Computed values

4H-silicon carbide, Ti_Si–Mg_Si, 4H polytype, charge -2, C1 symmetry, local vibrational mode: the 5th highest of 5, mostly of atoms other than the defect's Mg, in a phonon gap / r2SCAN meta-GGA (remark: its lab check passed, but had no case like this) / harmonic isotopic frequency shift on replacing ²⁴Mg with ²⁶Mg at the defect's Mg site: -1.7 cm^-1 / change in harmonic vibrational frequency when carbon-13 replaces one carbon-12 atom 2.08 Å from the defect's magnesium: -16.3 cm^-1
short-circuited W(110)/ZrO2(001)/W(110) capacitor with a polar Pca2_1 film, 8 cation planes thick, bcc W strained to fit the film, abrupt single-domain model, polarization counted from cubic fluorite, with 1/2 O added for each outermost cation at its top interface, polarized toward the top interface / r2SCAN+rVV10 (remark: not checked against measurements) / internal electric field along the film normal (positive along the polarization): -1.5 MV/cm
glassy GeSe2, reaction Ge-Se + H2S → Ge-SH + H-Se of one molecule with one Ge-Se bond, at a single Ge–Se bond (length 2.38 Å) picked for a low-lying product, the Ge attacked having 4 Se bonded and the Se leaving having 2 Ge, angled 81° to the bond, molecule beside it, pre-reaction / r2SCAN+rVV10 (remark: a learned potential made the glass) / Bader charge on the attacked Ge atom: 0.99 e / q_Bader(leaving Se): -0.47 e / partial charge (Bader) on the molecule's S: 0.04 e / Bader charge q(H) of the transferred atom: -0.02 e
Al4AsSb3 (space group P-43m), Na_Al, ordered phase of the alloy / DD-RSH-CAM / nearest-neighbour distance d_NN of Na (neighbour: As), charge 0: 2.66 Å / off-center distance of the Na dopant, charge state 0: 0.30 Å / nearest-neighbour distance d_NN of Na (neighbour: As), charge -1: 2.66 Å / off-center distance of the Na dopant, charge state -1: 0.45 Å
H-covered Ge(001)-2×1, strained by −1.5% in its plane, reaction H* + H* → H2(g) (recombinative desorption) at neighbouring atoms of two dimers in one row (Ge-H and Ge-H), 2.48 nm² cell / r2SCAN+rVV10 (remark: not checked against measurements) / overall reaction energy, products separated: 1.65 eV / pre-desorption reaction energy (to adsorbed products): 1.62 eV / energy cost of desorbing the gaseous product from the surface: 0.03 eV
reaction NH3* + F* → NH2* + HF* on Ru(0001) precovered with 13.8 O per nm², surface cell area 1.02 nm² / harmonic transition-state theory on RPBE//rev-vdW-DF2 (remark: the layer rearranges into a higher form than its reference, and a lower one may exist) / log10 k_fwd (s⁻¹ per site, unit coverages) at 200 °C: 10.1 / log10 k_fwd (s⁻¹ per site, unit coverages) at 300 °C: 10.5 / log10 k_fwd (s⁻¹ per site, unit coverages) at 400 °C: 10.8 / log10 of the reverse rate coefficient in s⁻¹ per surface site at 300 °C, for unit coverages of the reacting species: 5.0
the reaction H2O2* + O* → OOH* + OH* on Mo(110) precovered with 10.7 O per nm², 1.12 nm² cell / r2SCAN+rVV10//rev-vdW-DF2 (remark: the same calculation in rev-vdW-DF2 missed its lab check on clean surfaces' barriers; an adsorbed state may be short-lived; the layer has a lower arrangement that the search missed; the layer rearranges into a higher form than its reference, and a lower one may exist; only an estimate, as no saddle converged) / energy barrier measured from the isolated adsorbed reactants: 0.52 eV
monoclinic hafnium oxide, F_i–Nb_Hf, charge -1, spin 1/2, about C1 symmetry, nucleus: F with 2 Hf at 2.14 to 2.25 Å, 4 O at 2.26 to 2.46 Å and 1 Nb at 2.50 Å, part of the defect, 2.5 Å from the atom with the most spin / HSE06 hybrid DFT (remark: in a test radical the isotropic part was over 25% off the all-electron value) / isotropic part of the fluorine-19 hyperfine coupling: 4.83 MHz / ¹⁹F dipolar hyperfine coupling T (A∥ = A_iso + 2T): 5.16 MHz
the reaction CHCHCHCHCCHCH* → CHCHCCHCHCHC* + H* on Ni/Si-terminated NiSi(010) (axes b < a < c) / optB88-vdW//rev-vdW-DF2 (remark: the same calculation in rev-vdW-DF2 missed its lab check) / E_TS − E_IS, with the adsorbed reactant as initial state: 1.08 eV
hydroxyl-free, siloxane-reconstructed α-quartz SiO2(0001) surface, surface Si atom (bonded to 3 O, and to N of the adsorbate; 0.1 Å below the adsorbate-free surface's top heavy atom) beside the adsorbed product of the step SiMe3(NMe2) → SiMe3* + NMe2*, adsorbed at a surface density of 0.70 × 10¹⁴ per cm² / r2SCAN ΔSCF on r2SCAN+rVV10 geometries (remark: its lab check passed, but had no case like this; the product may have lower forms) / E_B(Si 2p3/2) (adsorbate-free surface E_vac = 0, calibrated to one experimental line): 108.34 eV / Si 2p3/2 binding energy shift relative to the substrate peak: -0.64 eV / initial-state contribution to the Si 2p3/2 core-level shift relative to the substrate peak: -0.33 eV / final-state relaxation term in BE(Si 2p3/2) − BE(substrate Si 2p3/2): -0.31 eV
amorphous oxide with a metal composition of In:Ga:Zn = 1:3:2, O atom (neighbours Ga at 1.84 Å (which has 4 O), Zn at 1.90 Å (4 O), Zn at 1.91 Å (4 O); 3.25 Å from the defect) at an O vacancy (charge 0; the missing O was bonded to 2 In and 1 Ga; nearest metals In at 1.3 Å, In at 1.8 Å, Ga at 2.9 Å, Zn at 3.3 Å and Zn at 3.5 Å), 1 eV broadening applied, energy calibrant: measured ZnO peak / r2SCAN with half a core hole (remark: not checked against measurements; a learned potential made the glass) / σ_peak (O K-edge absorption, 1st of 3 peaks): 1.18 Mb / O K-edge absorption cross section at the 2nd of 3 peaks: 1.20 Mb / O K-edge XAS peak height (absolute cross section, 3rd of 3 peaks): 0.57 Mb
theta-alumina (space group C2/m), N_O–N_O, charge +2, at a 3-fold site of O, Ci symmetry, atom: the other of the defect's two N, with 1 N and 2 Al as neighbours / r2SCAN meta-GGA / largest principal self-force constant with all other atoms frozen: 61.8 eV/Å² / on-site IFC (intermediate axis, other atoms fixed): 21.3 eV/Å² / on-site force constant along the softest direction (all other atoms fixed): 10.0 eV/Å²